First-principles data

r²SCAN+rVV10 predicts that the band of the bend of OH bonded to Hf and Si (mixed with the torsion of OH bonded to B; the lower in wavenumber of 2 such; one mode per cell) at the reacting site after the step B-O-H* + Hf(NMe2)4 → B-O-Hf(NMe2)3* + HNMe2 (earlier: BCl3 binds at O-H and loses Cl as HCl, then H2O replaces the grafted group's Cl with OH, releasing HCl (twice)) on OH-terminated α-cristobalite SiO2(101) with 4.9 single Si-OH groups per nm² (1.6 nm² cell) (remark: not checked against measurements; the product may have lower forms; less sure, as it couples to atoms that were held) has an infrared intensity (per cell, field normal to the surface) of 31 km/mol.
r²SCAN+rVV10 gives the band of the torsion of CH3 bonded to C (mixed with the skeletal bend at N bonded to two C and Hf; 2 modes per cell) at the reacting site after the step Si-H* + Hf(NEt2)4 → Si-Hf(NEt2)3* + HNEt2 on Si(100)-(2×1) with the dangling bond of each dimer atom saturated by H (1.2 nm² cell) (remark: not checked against measurements; the product may have lower forms; less sure, as it couples to atoms that were held) an infrared intensity (per cell, field normal to the surface) of 0.1 km/mol.
r²SCAN+rVV10 gives the band of the bend of CH bonded to two C (the 3rd highest in wavenumber of 9 such; 2 modes per cell) at the reacting site after the step O-H* + SiPh(OMe)3 → O-SiPh(OMe)2* + MeOH on hydroxylated α-Al2O3(0001), with 15.3 bridging OH per nm² (1.4 nm² cell) (remark: not checked against measurements; the product may have lower forms) an infrared intensity (per cell, field normal to the surface) of 1.6 km/mol.
r²SCAN+rVV10 predicts that the band of the antisymmetric Zn-O stretch of O bonded to Al and two Zn (one mode per cell) at the reacting site after the step O-AlCl2* + H2O → O-AlCl(OH)* + HCl (earlier: AlCl3 monomer binds at O-H and loses Cl as HCl) on a-InGaZnO4 with 6.9 surface OH sites per nm² (1.2 nm² cell) (remark: not checked against measurements; one small patch, and a learned potential made the glass; noisy force constants; the product may have lower forms) has an infrared intensity (per cell, field normal to the surface) of 3.9 km/mol.
r²SCAN+rVV10 gives the band of the Si-N stretch of NH2 bonded to Si (mixed with the motion of the slab's own bonds; 2 modes per cell) at the reacting site after the step N-H* + RuCp2 → N-Ru(C5H5)* + CpH on (0001)-oriented β-Si3N4 with 6.0 NH2 and 6.0 NH surface species per nm² (1.5 nm² cell) (remark: not checked against measurements; the product may have lower forms) an infrared intensity (per cell, field normal to the surface) of 8.6 km/mol.
GGA-PBEsol predicts that the band of the antisymmetric deformation of CH3 bonded to Si (6 modes per cell) at the reacting site after the step SiHMe3 → SiMe3* + H* on pristine Ir(111) (1.0 nm² cell) (remark: not checked against measurements; the product may have lower forms) has an infrared intensity (per cell, field normal to the surface) of 3.9 km/mol.
GGA-PBEsol gives the band of the antisymmetric deformation of CH3 bonded to Pt (mixed with the antisymmetric deformation of CH3 bonded to two Mo and Pt; 2 modes per cell) at the reacting site after the step Pt(MeCp)Me3 → Pt(MeCp)Me2* + Me* on bare Mo(110) (1.1 nm² cell) (remark: not checked against measurements; other bonds also changed, which the equation doesn't show; the product may have lower forms) an infrared intensity (per cell, field normal to the surface) of 0.1 km/mol.
r²SCAN+rVV10 gives the band of the Mo-Cl stretch of Cl bonded to Mo and Ru (one mode per cell) at the reacting site after the step MoO2Cl2 → MoO2Cl* + Cl* on Ru(0001) with a (2×2) O adlayer at quarter-monolayer coverage in hcp hollows (1.0 nm² cell) (remark: not checked against measurements; the product may have lower forms) an infrared intensity (per cell, field normal to the surface) of 0.9 km/mol.
r²SCAN+rVV10 gives the band of the torsion of OH bonded to Hf (mixed with the motion of the slab's own bonds; one mode per cell) at the reacting site before the step O-H* + Si(nPr)Cl3 → O-Si(nPr)Cl2* + HCl on hydroxylated monoclinic HfO2(-111), with 2.3 terminal OH and 2.3 bridging OH per nm² (1.3 nm² cell) (remark: not checked against measurements; less sure, as it couples to atoms that were held) an infrared intensity (per cell, field normal to the surface) of 21 km/mol.
GGA-PBEsol predicts that the band of the bend of GeH bonded to three Si (2 modes per cell) at the reacting site after the step O-H* + MoO2Cl2 → O-MoO2Cl* + HCl on Si0.5Ge0.5(100), with OH on each dimer's Si and H on its Ge, on alternate sides of the row (1.2 nm² cell) (remark: not checked against measurements; one random arrangement of the alloy; the product may have lower forms; rough, from few k-points) has an infrared intensity (per cell, summed over both in-plane directions) of 590 km/mol.